4H-SiC in P63mc, F on C's site next to a vacancy of C, 4H polytype, charge +2, spin 1/2, on the quasi-cubic site of C and the quasi-cubic site of C, about C1 symmetry, nucleus: C with 4 Si at 1.87 to 2.04 Å, 3.4 Å from the atom with the most spin, mean of 2 alike; HSE; A(¹³C) principal value (smallest in magnitude): 32.2 MHz; ¹³C hyperfine tensor eigenvalue with the second-largest absolute value: 32.5 MHz; largest-magnitude principal value of the ¹³C hyperfine tensor: 45.0 MHz; core spin-polarisation contribution to the ¹³C Fermi contact term: -4.00 MHz